DFT results

Heusler ScPd₂In in Fm3̄m, #225, point defect Pt(Pd), substitution level 1/16; optPBE-vdW; substitution energy -0.3 eV
FrNa₂SbS₄ in I4̄2m, #121, point defect Sn(Sb), substitution level 1/4; HSE06 (remark: doubtful: it includes the strain energy of another functional's geometry); substitution energy 1.0 eV
Li₃SbS₄ in I4̄2m, #121, point defect P(Sb), substitution level 1/8; r²SCAN-L (remark: doubtful: it includes the strain energy of another functional's geometry); substitution energy -0.6 eV
GeSi7 in R-3m, N substituting for Ge, under +0.8% of biaxial strain in the (0001) plane ({111} on the underlying cubic axes), 1 in 4; SCAN+rVV10 (remark: doubtful: it includes the strain energy of another functional's geometry); substitution energy 1.3 eV
GeAs₂Te₄ in R3̄m, #166, point defect C(As), substitution level 1/8; PET-OMat-S (machine-learned potential) (remark: doubtful: it includes the strain energy of another functional's geometry); substitution energy 3.4 eV
Co₅Sn₇ in I4mm, #107, point defect Ru(Co) (9-fold site), substitution level 1/15; HSE06; substitution energy -0.7 eV
La₃Al₂O₇ in I4/mmm, #139, point defect Pb(Al), substitution level 1/8; optB88-vdW (remark: doubtful: it includes the strain energy of another functional's geometry); substitution energy 7.6 eV
TaPt in P4/nmm, #129, point defect Ni(Pt), substitution level 1/16; PET-OMat-S (machine-learned potential); substitution energy 0.8 eV
Zr2PS2 in R-3m, C substituting for S, 1 in 14; HSE06+D3(BJ); substitution energy 4.1 eV
Ga3AlAs4 in P3m1, Si substituting for As (site 1 of 4), 1 in 16; LDA (remark: doubtful: it includes the strain energy of another functional's geometry); substitution energy 1.2 eV
Ir₂S₃ in Pbcn, #60, point defect Pt(Ir), substitution level 1/16; r²SCAN+rVV10; substitution energy 1.0 eV
Ge₅Te₆ in C2/m, #12, point defect Sb(Ge) (site 2 of 3), substitution level 1/15; HSE06 (remark: doubtful: it includes the strain energy of another functional's geometry); substitution energy -0.2 eV
M'-YTaO₄ in P2/c, #13, point defect Sr(Y), substitution level 1/4; AM05 (remark: doubtful: it includes the strain energy of another functional's geometry); substitution energy 4.3 eV
MgCd₅SeTe₅ in Pm, #6, point defect Br(Se), substitution level 1/4; r²SCAN+D4; substitution energy 0.8 eV
SrBi₂O₆ in P3̄1m, #162, point defect Cu(Bi), substitution level 1/6; WC (remark: doubtful: it includes the strain energy of another functional's geometry); substitution energy 3.6 eV
Ni4AgCu4Sn3 in Cm, Al substituting for Sn (next to 2 Ag, 6 Cu and 4 Ni), 1 in 9; r²SCAN+SOC (remark: doubtful: it includes the strain energy of another functional's geometry); substitution energy -1.0 eV
TiTaIr₂ in P4/mmm, #123, point defect Mo(Ta), substitution level 1/8; HSE06; substitution energy 1.0 eV
LiNO₃ in C2/c, #15, point defect F(O), substitution level 1/18; PBEsol (remark: doubtful: it relaxed to a cell whose proportions differ from the given one's by over 8%); substitution energy 0.2 eV
In₃Ga₃S₂Te₄ in Cm, #8, point defect Zn(Ga) (site 2 of 3), substitution level 1/9; r²SCAN+D3(BJ); substitution energy 0.8 eV
PbTi₃O₇ in P2₁/m, #11, point defect Sb(Pb), substitution level 1/4; PET-OMat-S (machine-learned potential); substitution energy 0.5 eV
Ti8Al in I4/mmm, Ta substituting for Ti (next to 2 Al and 10 Ti), 1 in 24; PET-OMat-S (machine-learned potential); substitution energy 0.1 eV
CrPd₉Au₂ in P4/mmm, #123, point defect In(Au), substitution level 1/4; MACE-MPA-0 (machine-learned potential) (remark: not the ground state); substitution energy -1.6 eV
Nb₅Si₃ in Fmmm, #69, point defect Ga(Nb) (site 1 of 3), substitution level 1/20; HSE06; substitution energy 2.4 eV
Heusler Co₂MnGa, point defect Ti(Ga), substitution level 1/8; r2SCAN (remark: doubtful); substitution energy -0.6 eV
V4MoCr3 in Pmmm, Fe substituting for Cr (14-fold site), 1 in 12; vdW-DF2 (remark: doubtful: it includes the strain energy of another functional's geometry); substitution energy -0.5 eV
MoSn3S4Te4 in Cm, Se substituting for Te (4-fold site), 1 in 8; r2SCAN; substitution energy -0.5 eV
Pb₄Se₃Te in P4/mmm, #123, point defect Bi(Te), substitution level 1/4; MACE-MPA-0 (machine-learned potential); substitution energy 1.3 eV
AlB₆N₇ in C2, #5, point defect Si(B) (site 3 of 3), substitution level 1/24; MS1 (remark: doubtful: it includes the strain energy of another functional's geometry); substitution energy 4.2 eV
Ca₂Zn₂In in P4/mbm, #127, point defect Sn(In), substitution level 1/6; HSE06 (remark: doubtful: it includes the strain energy of another functional's geometry); substitution energy -0.2 eV
Ag₂CuPSe₄ in I4̄, #82, point defect Ge(P), substitution level 1/5; SevenNet-l3i5 (machine-learned potential); substitution energy -0.6 eV
La₄SnAsS₂ in P2/m, #10, point defect P(As), substitution level 1/4; PET-MAD-S 1.6 (machine-learned potential); substitution energy 0.0 eV
LiNbO3-type ZnTiO₃ in R3c, #161, point defect Pt(Zn), substitution level 1/8; TM (remark: doubtful: it includes the strain energy of another functional's geometry); substitution energy 4.2 eV